Computed values

cubic Fr2AgGaF6 in Fm-3m, -0.75% equibiaxial strain in (111) | r2SCAN+D3(BJ)-ATM | calculated minimum direct band gap: 3.342 eV
tetragonal LaAuGa2Al4 in P4/mmm | optB86b-vdW | ΔE_f: -0.50 eV atom⁻¹
rhombohedral ordered Cs0.8K0.2H in R-3m | DFT-r2SCAN (remark: doubtful) | m_e*: 0.50 m0
tetragonal EuAgTeF in P4/nmm | DFT-r2SCAN | m_e*: 0.23 m0
cubic iron (Fe) in Fm-3m, under 5 GPa | PBEsol+DMFT | largest local d moment surviving at long times in the paramagnet: 0.582 μB | max. d-shell μ_inst: 1.899 μB | ratio of the quasiparticle effective mass to the band mass: 1.858
tetragonal LiAgSO4 in I-4 | DFT-PBEsol | minimum optical phonon frequency ω_min at the Γ point (imaginary modes negative): 85.28 cm^-1 | ε_∞ (isotropic average): 2.670 | directionally averaged lattice thermal conductivity κ_L at 300 K: 1.159 W m-1 K-1 | lattice thermal conductivity perpendicular to the c axis at 300 K: 1.140 W m-1 K-1 | lattice thermal conductivity κ_L along c at 300 K: 1.195 W m-1 K-1 | average κ_L at 300 K (isotopically pure): 1.159 W m-1 K-1
monoclinic Ag3Au2Sn in C2 | DFT-r2SCAN | cell volume per atom: 18.3 Å^3/atom
tetragonal NbVAl2 in I4/mmm | DFT-r2SCAN | minimum optical phonon frequency ω_min at the Γ point (imaginary modes negative): 184.5 cm^-1
ZrRuNiSi2 in I-4m2 | DFT-HSE06 | ΔE_f: -0.90 eV atom⁻¹
rhombohedral LaPd2Ga in R-3m, lattice fixed to that of LaNi2Ga | DFT-PBEsol | minimum optical phonon frequency ω_min at the Γ point (imaginary modes negative): 112.6 cm^-1
D03 Cu3Al | OFR2 | cell volume per atom: 12.0 Å^3/atom
monoclinic Sn2Se5 in C2/m | DFT-HSE06 | calculated minimum direct band gap: 1.458 eV